DFT results

Within HSE06, AlTi₂N (space group C2/m, monoclinic) is found to have a computed bandgap of 0.00 eV. When AlTi2N (MAX phase, P63/mmc) is measured, the band gap is 0 eV (a metal, no gap). AlBN₂ (space group R3m, rhombohedral) (+1% (0001) biaxial strain) was studied in DD-PBE0, where its computed bandgap equals 4.83 eV. SrIn2SnO6 (space group R-3) was studied in LDA, where its computed bandgap equals 2.43 eV. ZnMg₂PbSe₄ (space group Pm, monoclinic) was studied in HSE06, where its computed bandgap equals 1.62 eV. Cu4Si (space group Im-3m) was studied in HISS, where its computed bandgap equals 0.00 eV. Within PBEsol, CdPd (space group Pmma, orthorhombic) is found to have a computed bandgap of 0.00 eV. PbHfSr₄O₈ (space group P2/m, monoclinic) was studied in HSE06, where its computed bandgap equals 3.45 eV. Within HSE06, hexagonal Mg₃BN₃ (+1.5% (0001) biaxial strain, out-of-plane dimension fixed) is found to have a computed bandgap of 2.46 eV.